First-principles data

## AgIn3K2Se6 (C2/c, no. 15)
r2SCAN+rVV10 results
mean Bader basin volume (K): 22.2 Å³
mean Bader basin volume (Ag): 23.7 Å³
mean Bader basin volume (In): 20.9 Å³
mean Bader basin volume (Se): 37.7 Å³

## Ga17Al12 (I-43m)
r²SCAN results
mean Bader basin volume (Ga): 19.3 Å³
mean Bader basin volume (Al): 14.5 Å³